According to GGA-PBEsol, WMo (Cmme) (+1% biaxial strain in the (100) plane) has a density of states within about 0.2 eV of the Fermi level of 0.545 states/eV per atom, a mean Fermi velocity of 7.313 10⁵ m/s and a mean in-plane stress, positive in tension of 5.184 GPa.
At the GFN1-xTB (tight binding) level, Mo1 Se7 Te1 W3 (Cm, no. 8) shows a hole mass (harmonic mean over directions) of 1.006 m_e.
According to LAK, Lu1 O3 Y1 (P3m1, no. 156) (biaxially strained by -1.5% in the (0001) plane) has an electron effective mass of 0.55 m_e.
At the GGA-PBE level, VTi3Si4 (Pm) (on the lattice of HfTi3Si4) shows a density of states within about 0.2 eV of the Fermi level of 0.595 states/eV per atom.
According to SevenNet-0 (machine-learned potential), KTiZr2O6 (Amm2) has a lowest optical phonon at the zone centre (negative if imaginary) of -133.7 cm⁻¹.
According to SevenNet-0 (machine-learned potential), Ni1 Rh1 (R-3m, no. 166) has a volume of 12.7 Å³/atom.
According to SCAN, NiRu3Si8 (Pm-3m) has a density of states within about 0.4 eV of the Fermi level of 0.416 states/eV per atom.
According to rigid-ion Morse (force field), Mg2SnGeO6 (R3) (+1.5% shear strain between [0001] and [11-20]) has an energy relative to the unstrained cell of 0.431 meV/atom and a shear stress of 0.860 GPa.
According to SCAN, Ti2Ag (I4/mmm) (at 1.5 GPa) has a density of states within about 0.2 eV of the Fermi level of 0.627 states/eV per atom and a mean Fermi velocity of 3.621 10⁵ m/s.
At the GGA-PBEsol level, I1 P1 Sn1 (Cm, no. 8) shows a formation energy of -0.08 eV/atom.
At the GGA-PBEsol level, Cd1 Mg1 O4 Zn2 (P3m1, no. 156) shows a lowest optical phonon at the zone centre (negative if imaginary) of 47.16 cm⁻¹.
According to r²SCAN, C1 Hf2 Si1 (P4/mmm, no. 123) has a volume of 15.8 Å³/atom.
At the PBE+D3(BJ) level, VSnSe4 (P-3m1) (+1.2% shear strain between [1-100] and [0001]) shows a magnetic moment of 0.18 μB/atom.
At the MACE-MPA-0 (machine-learned potential) level, Co2 Ni1 Si4 Ti2 (P3m1, no. 156) (biaxially strained by -1.5% in the (11-20) plane) shows an energy relative to the unstrained cell of 4.612 meV/atom and a mean in-plane stress, positive in tension of -3.672 GPa.
According to GGA-PBEsol, PtNiSi2 (P21) (+3% biaxial strain in the (001) plane) has a volume of 13.6 Å³/atom.
At the GGA-PBE level, Co3 Cu2 (P3m1, no. 156) (biaxially strained by -2% in the (0001) plane) (remark: doubtful) shows an energy relative to the unstrained cell of 12.21 meV/atom.